Calculated properties

NaCaMnBr5 (C2/c); r2SCAN+U+rVV10; DOS effective mass md* of the conduction band: 0.41 mₑ; effective density of states in the conduction band at room temperature: 6.7e+18 cm^-3; spacing of the two lowest conduction bands in the spin channel of the CBM: 0.10 eV; hole effective mass: 3.9 mₑ; hole DOS effective mass: 4.0 mₑ; effective valence band density of states (300 K): 2e+20 cm^-3
VPd3Au12 (P4/mmm); r2SCAN meta-GGA; average Bader volume of V: 10.8 Å3; average Bader volume of Pd: 15.4 Å3; average Bader volume of Au: 17.7 Å3
Cu2IrGa (P4/mmm); r2SCAN meta-GGA; first-neighbor distance r(Cu–Cu): 2.57 Å; Ir–Ga nearest-neighbor distance: 2.57 Å
Ca2SiSe4 (P2_1/m); r2SCAN+rVV10; ρ: 4.01 g/cm^3
SrMg4Al (Pmma); r2SCAN meta-GGA; ρλ product along the least favorable axis: 37.5 ×10⁻¹⁶ Ω m²
sigma-phase Nb2Al; r2SCAN meta-GGA; mean Bader charge on niobium atoms: 0.15 e; mean Bader charge on aluminum atoms: -0.31 e
Ba2Ag5Al5 (Amm2); r2SCAN meta-GGA; average Bader volume of Ba: 28.3 Å3; average Bader volume of Ag: 27.2 Å3; average Bader volume of Al: 14.5 Å3
NiPt2Sn4 (R-3m); r2SCAN meta-GGA; wavelength of the dip in R(λ): 570 nm; reflectance at the dip: 55 %
MgZr2Zn (P4mm); r2SCAN meta-GGA; main component Vzz of the EFG tensor at Mg: -0.55 ×10²¹ V/m²; EFG asymmetry parameter η at the Mg site: 0.00; magnitude of the Mg quadrupole coupling constant: 2.66 MHz; highest NQR transition frequency for Mg: 0.798 MHz; main component Vzz of the EFG tensor at Zn: -0.71 ×10²¹ V/m²; EFG asymmetry parameter η at the Zn site: 0.00
Ca4Au3Bi (I4/mmm); r2SCAN meta-GGA; ρλ product along the least favorable axis: 19.5 ×10⁻¹⁶ Ω m²
NbPt14Zn (P4/mmm); r2SCAN meta-GGA; ρλ product along the least favorable axis: 10.5 ×10⁻¹⁶ Ω m²
ZnGa7 (Fm-3m); r2SCAN meta-GGA; average Bader volume of Zn: 15.7 Å3; average Bader volume of Ga: 17.6 Å3
NaYCoCl6 (P-31c); r2SCAN+U+rVV10; average Bader volume of Na: 9.3 Å3; average Bader volume of Y: 13.9 Å3; average Bader volume of Co: 10.6 Å3; average Bader volume of Cl: 31.1 Å3
SrPd4Pt (Cmmm); r2SCAN meta-GGA; ρλ product along the least favorable axis: 14.7 ×10⁻¹⁶ Ω m²
KTl2PaF8 (I-4m2); r2SCAN meta-GGA; ab-plane effective electron mass: 44 mₑ
CaAgCl4 (I41md); r2SCAN+rVV10; ΔEf: -1.6 eV per atom